| formula | symmetry | system | functional | remark | result |
|---|---|---|---|---|---|
| the gas-phase reaction Al(acac)Cl2 → Al(CH3C(O)CHC(CH2)O)Cl2 + H | - | acac: acetylacetonate | optB88-vdW//PBE0-D3(BJ) | not checked against measurements | enthalpy change for the reaction at 298 K 376.3 kJ/mol |
| 3C-carborundum | F-43m, cubic | interstitial N atom, global-minimum configuration found for each charge state | HSE06 | the spin is unsure; not checked against measurements | hydrostatic strain-induced shift in formation energy for charge state q = +1 at ΔV/V = -1.5%, with E_F at the valence band maximum 228 meV; hydrostatic strain-induced shift in formation energy for charge state q = +1 at ΔV/V = +1.5%, with E_F at the valence band maximum -221 meV; E_f(ε) − E_f(0) for charge state q = +1 with E_F at the VBM, biaxial strain ε = -2% in the (001) plane, most favorable orientation 142 meV; E_f(ε) − E_f(0) for charge state q = +1 with E_F at the VBM, biaxial strain ε = +2% in the (001) plane, most favorable orientation -577 meV; formation enthalpy change of the defect in charge state +1 with uniaxial loading along [110] to -1% strain, preferred orientation, Fermi energy at the valence-band edge 72 meV; formation enthalpy change of the defect in charge state +1 with uniaxial loading along [110] to +1% strain, preferred orientation, Fermi energy at the valence-band edge -149 meV |
| Nb (columbium) | Im-3m, cubic | free-standing 1.06 nm diameter [100] nanowire, 16 atoms per unit cell | r2SCAN | this method missed its lab check on elements' work functions; magnetic here, unlike the bulk, perhaps spuriously | work function Φ 3.83 eV |
| bare AlN(10-10) | - | ordered monolayer of the thiol C12H26S (R-SH → RS* + H*, R = dodecyl, H* on a surface anion), 3.24 molecules per nm², 1 per cell | rev-vdW-DF2 | - | gauche defect count of the molecular tails 0 per cell; avg. no. of bonds to substrate 2 per molecule; average S(molecule)–Al(surface) bond distance 2.47 Å |
| atomic F adsorbed on bare TiN(111), ending in Ti | - | coverage 1.08 per nm² | RPBE | the slab's magnetism is unchecked | shortest F-Ti bond length between adsorbate and surface 2.18 Å |
| HfF* on Hf/N-terminated HfN(100) | - | - | RPBE//rev-vdW-DF2 | the same calculation in rev-vdW-DF2 missed its lab check; the program warned about an electronic state | formation energy with Hf(s), HF(g) and H2(g) as reference states -0.59 eV |
| amorphous InGaO_x (In/Ga = 3/1) | - | O atom (bonded to 4 In; 3.28 Å from the defect) at an O vacancy (charge 0; the missing O was bonded to 2 In and 1 Ga; nearest metals Ga at 1.6 Å, In at 2.0 Å, In at 2.2 Å, Ga at 3.0 Å and In at 3.5 Å) | r2SCAN | not checked against measurements; a learned potential made the glass; with the core hole its sign may differ | initial-state O 1s core-level binding energy shift relative to the O average in the defect-free film 0.22 eV; ΔE_B(O 1s, initial state) with respect to the same site in the defect-free cell 0.12 eV |
| the reaction SiH2* → SiH* + H* on Ni-terminated δ-Ni2Si(100) (axes b < a < c) | - | - | rev-vdW-DF2 | the surface itself rearranges | Si-H bond length in the transition state (breaking bond) 2.30 Å; modulus of the imaginary harmonic frequency of the transition structure on a rigid slab 375 1/cm; Bader charge on the adsorbate in the transition state (net) 0.05 e; ZPE difference between transition state and initial state -0.08 eV |
| a-SiO2 slab with 4.1 surface OH per nm² | - | reaction [C4H9O3P]H* + RuCp2 → [C4H9O3P]Ru(C5H5)* + CpH (RuCp2 = bis(cyclopentadienyl)ruthenium) at a full inhibitor layer of butylphosphonic acid (bound by BuPO3H2 + OH* → PC4H10O3* + H2O; 3.4 per nm²), A = 1.45 nm², P = 10 Pa | transition-state theory on rev-vdW-DF2//r2SCAN+rVV10 | not checked against measurements; one patch of a glass that a learned potential made; the slab has a lower form; with estimated vibrations | Arrhenius parameter E_a for the rate constant from the adsorbed state at 250 °C 2.67 eV; log10(k/s⁻¹) from the adsorbed state at 250 °C -14.1; base-10 logarithm of the reverse rate coefficient in s⁻¹ at 250 °C 1.6; k_B T² d ln k_des/dT for the gaseous product at 250 °C 0.96 eV; log10[k_des(product) (s⁻¹)] at 250 °C 8.4; log10 of the reactive sticking probability at 250 °C -24.5 |
| a-InGaZnO (In:Ga:Zn = 1:1:4) | - | O atom (bonded to 1 Ga and 2 Zn; 3.49 Å from the defect) at an O vacancy holding one H (charge +1; as H on metal; the missing O was bonded to 4 Zn; nearest metals Zn at 2.1 Å, Zn at 2.3 Å, Zn at 2.4 Å, Zn at 2.6 Å and Zn at 3.3 Å) | r2SCAN | such values missed their lab check; a learned potential made the glass; includes a lasting rearrangement of the glass | ¹⁷O quadrupole coupling constant (C_Q) 4.66 MHz; quadrupole asymmetry parameter η 0.60 |
| bare W(110) surface | - | surface W atom (bonded to 10 W, and to N of the adsorbate; level with the adsorbate-free surface's top heavy atom) beside the adsorbed product of the step aniline → NHPh* + H* (aniline dissociates at a bond to H), adsorbed at a surface density of 0.88 × 10¹⁴ per cm² | PBEsol ΔSCF on r2SCAN+rVV10 geometries | its lab check passed, but had no case like this; the product may have lower forms | W 4f7/2 binding energy (referenced to the Fermi level, calibrated to one measured line) 31.36 eV; ΔE_B(W 4f7/2) relative to the substrate line -0.03 eV |
| molybdenum (110) surface with an ordered (2×1) oxygen adlayer in three-fold hollows at half-monolayer coverage | - | reaction SiMe3(NMe2) → SiMe3* + NMe2* (SiMe3(NMe2) = (dimethylamino)trimethylsilane), cell footprint 1.12 nm² | r2SCAN+rVV10 | this method missed its lab check on barriers | energy barrier with respect to the adsorbed state 0.58 eV; ΔE_TS (vs. separated reactants) -0.35 eV |
| CCHCH2CCCH2CH2CO* + O* → CCHCHCCCH2CH2CO* + OH* step on the (0001) surface of Ru | - | - | rev-vdW-DF2 | - | C-H bond length in the transition state (breaking bond) 1.46 Å; length of the forming H-O bond in the transition state 1.19 Å; modulus of the imaginary harmonic frequency of the transition structure on a rigid slab 1468 1/cm; Bader charge on the adsorbate in the transition state (net) -1.90 e; ZPE difference between transition state and initial state -0.18 eV |
| reaction Ti(N(CH3)2)2Cl2* + H* → Ti(N(CH3)2)2Cl* + HCl* on Al-terminated γ-TiAl(110) | - | - | rev-vdW-DF2 | - | Ti-Cl bond length in the transition state (breaking bond) 3.05 Å; length of the forming Cl-H bond in the transition state 1.37 Å; modulus of the imaginary harmonic frequency of the transition structure on a rigid slab 66 1/cm; Bader charge on the adsorbate in the transition state (net) -1.25 e; ZPE difference between transition state and initial state -0.05 eV |
| polar orthorhombic (Pca21) HfO2 with Ta on 6.25% of the cation sites and N on 3.12% of the anion sites | - | 0 GPa, one Hf30Ta2O62N2 quasirandom supercell, spatially uniform +P to −P switching, tetragonal pathway | r2SCAN+rVV10 | this method missed its lab check; the tetragonal structure is distorted; real films switch at far lower fields | E_c,int from the path's maximum slope, forward direction 17.7 MV/cm; homogeneous-switching coercive field from the path's steepest slope, backward 21.0 MV/cm |
| gas-phase dissociative ionization e⁻ + MgCl(NHMe) → Mg(NHMe)⁺ + Cl + 2 e⁻ | - | - | B2GP-PLYP-D3(BJ)//ωB97X-D3(BJ) | not checked against measurements | thermochemical threshold at 0 K 11.79 eV |
| GaN (gallium mononitride) | P6_3mc, hexagonal | ordered alloy with Sc on 1 of 2 Ga sites, wurtzite-type, uncharged GaScN2 cell in space group P3m1 with full (0001) monolayers of Sc, [0001] tensile loading with all other stresses relaxed to zero | r2SCAN | - | volume change at 1% tensile strain 0.4 %; volume change at 2.5% tensile strain 1.0 %; volume change at 5% tensile strain 2.1 %; volume change at 7.5% tensile strain 3.3 %; volume change at 10% tensile strain 4.7 %; volume change at 12.5% tensile strain 6.3 % |
| bcc elemental tantalum | - | Mn–vacancy pair moving on the Ta sublattice, path: the lowest for long-range travel | PBEsol | this method missed its lab check | migration energy E_m at ΔV/V_0 = -1.5% (hydrostatic) 1.679 eV; migration energy E_m at ΔV/V_0 = +1.5% (hydrostatic) 1.549 eV; diffusion barrier with +2% equibiaxial strain applied in the (110) plane (most favourable orientation) 1.471 eV; migration energy at -1% strain under uniaxial stress along [100], most favorable orientation 1.624 eV; migration energy at +1% strain under uniaxial stress along [100], most favorable orientation 1.601 eV |
| strained Si(001)-2x1:H (+1.5% in-plane, negative for compression) | - | reaction PH3(g) + H* → PH2* + H2(g) (exchange with a surface group; the two bonds swap partners) at a surface Si atom, cell cross-section 2.44 nm² parallel to the surface | ωB97M-V//r2SCAN+rVV10 with a CCSD(T) cluster correction | not checked against measurements | activation energy with respect to the adsorbed reactant 2.59 eV; relative energy of the transition state (zero = separated reactants) 2.29 eV; reverse barrier height with respect to the products in their adsorbed state 2.57 eV; energetic span δE, max(E_j − E_i) with state j after state i, desorption included 2.59 eV |
| monoclinic HfO2 | P21/c | interstitial Au, charge +2, spin 1/2, about Ci symmetry, nucleus: Au with 4 O at 2.09 to 2.10 Å and 2 Hf at 2.61 Å, part of the defect and with the most spin | HSE06 | this charge is never the stable one | atomic spin population (Voronoi partitioning) 0.451 electrons; integrated s spin density inside the atomic PAW sphere -0.023 electrons; l = 1 component of the spin population in the atom's PAW sphere -0.017 electrons; d-orbital spin population in the atom's PAW sphere 0.481 electrons |
| the gas-phase reaction WBr4 + SiH4 → WHBr3 + SiH3Br | - | - | transition-state theory on ωB97M(2)//PBE0-D3(BJ) | not checked against measurements; oxidative addition wasn't searched | log10 of the effective first-order rate constant in s⁻¹ for 100 Pa of coreactant at 200 °C -5.5; log10 of the effective first-order rate constant in s⁻¹ for 100 Pa of coreactant at 300 °C -3.9; log10 of the effective first-order rate constant in s⁻¹ for 100 Pa of coreactant at 400 °C -2.8 |
| Sc-substituted wurtzite AlN (50% cation-site substitution) | - | (0001)-oriented film at -2% biaxial strain, single Al24Sc24N48 special quasirandom structure | r2SCAN+rVV10 | - | volume/cation 23.91 Å3; c-to-a ratio 1.513; mean wurtzite internal parameter u 0.4004; average biaxial film stress σ_f (compressive negative) -3.3 GPa |
| the reaction SiIN(C(CH3)(NCH3))(CH3)* → SiN(C(CH3)(NCH3))(CH3)* + I* on Si-terminated NiSi2(111) | - | - | harmonic transition-state theory on r2SCAN+rVV10//rev-vdW-DF2 | the same calculation in rev-vdW-DF2 missed its lab check on barriers | log10 of the forward rate constant in s⁻¹ at 200 °C 9.6; log10 of the forward rate constant in s⁻¹ at 300 °C 10.1; log10 of the forward rate constant in s⁻¹ at 400 °C 10.4; log10(k_rev/s⁻¹) at 300 °C, per site at unit coverages 8.9 |
| a-InGaZnO (In:Ga:Zn = 3:1:1) | - | Zn atom (bonded to 5 O; 2.87 Å from the defect) at interstitial H (charge +1; as a hydroxyl; nearest metals Zn at 2.4 Å, Zn at 2.4 Å, In at 2.6 Å, Zn at 2.8 Å and Zn at 2.9 Å) | r2SCAN | not checked against measurements; a learned potential made the glass; without the cell's charged background, about 0.2 eV higher per unit of positive charge; with the core hole its sign may differ | initial-state Zn 1s core-level binding energy shift relative to the Zn average in the defect-free film 0.31 eV; ΔE_B(Zn 1s, initial state) with respect to the same site in the defect-free cell 0.27 eV |
| polar o-Hf0.5Zr0.5O2 with 3.12% of the cations replaced by Cd and 1.56% of the O sites left vacant as compensation | - | 0 GPa, one Zr16Hf15CdO63 quasirandom supercell, spatially uniform +P to −P switching, tetragonal pathway | HSE06 on r2SCAN+rVV10 geometries | not checked against measurements | ΔE_sw (switching barrier) 46.9 meV per formula unit |
| TiSi2 | Fddd | free-standing 1.7 nm thick (001) film, with a the shortest axis and c the longest, 8 atomic layers, with 5.1 H atoms/nm² adsorbed in an ordered layer on the top face, 300 K, current along [1-10], by projection on atomic spheres | r2SCAN | - | fraction of the ballistic conductance carried by layer 6 from the top (Ti/Si) 11.6 %; fraction of the ballistic conductance carried by layer 7 from the top (Ti/Si) 10.9 %; fraction of the ballistic conductance carried by layer 8 from the top (Ti/Si) 19.3 % |
| gas-phase dissociative ionization e⁻ + WCpH2 → WH2 + Cp⁺ + 2 e⁻ | - | - | CCSD(T)//ωB97X-D3(BJ) | not checked against measurements; a ground state's spin is unsure | thermochemical threshold at 0 K 12.69 eV |
| Ba-substituted Ruddlesden-Popper Sr2TiO4 (1 Ba on Sr sites per 4 f.u.) | - | stress-free P4mm structure, axes of the undistorted Ruddlesden-Popper cell, a ≤ b | LDA | not checked against measurements | cell parameter a 3.849 Å; cell parameter along the b axis 3.849 Å; c lattice parameter 12.473 Å; V/f.u. 92.42 Å3; mean interoctahedral B–X–B bond angle 179.2 deg |
| a-Zn2SiO4 | - | reaction Zn-O + H2O → Zn-OH + H-O of one molecule with one Zn-O bond, at one 2.07 Å bond picked as typical, with the attacked Zn bonded to 5 O, and the leaving O to 1 Si and 3 Zn at angles of 96°, 117° and 121° to the bond, in the product | r2SCAN+rVV10 | a learned potential made the glass; other bonds change too | interatomic distance from the attacked Zn center to the leaving-group O 3.83 Å; r(Zn_attacked–O_molecule) 2.04 Å; distance between the attacking molecule's oxygen and the transferring hydrogen 3.01 Å; O···H distance (leaving atom to transferred atom) 1.00 Å |
| isolated neutral S–Ge diatomic system | - | ΔE = E_pair − ΣE_atom, lowest electronic state identified | scalar-relativistic ωB97M-V | not checked against measurements | interaction potential at an internuclear distance of 1.8 Å -4.849 eV |
| Si–O bond scission in aqueous Si(OSiH3)F2-OSiH3, a molecular model of SiO2, by H2O with the aid of HF | - | 3 additional explicit water molecules, 1 M etchant, associative mechanism | LC-ωPBE-D3(BJ)/SMD//B3LYP-D4 | this method missed its lab check; in ωB97M-V/SMD it lies below a neighboring minimum, so is no barrier from that side | Gibbs free energy change at 25 °C from the isolated reactants to the third transition state (transfer of hydrogen) 57.6 kJ/mol |
| polar o-ZrO2 with 3.12% of the cations replaced by Ba and 1.56% of the O sites left vacant as compensation | - | (111) film, 0% biaxial strain, Zr31BaO63 SQS cell, homogeneous polarization switching via Pbcm with O crossing the cation planes | r2SCAN | the same calculation in r2SCAN+rVV10 missed its lab check; real films switch at far lower fields | E_c,int from the path's maximum slope, forward direction 16.0 MV/cm; homogeneous-switching coercive field from the path's steepest slope, backward 14.8 MV/cm |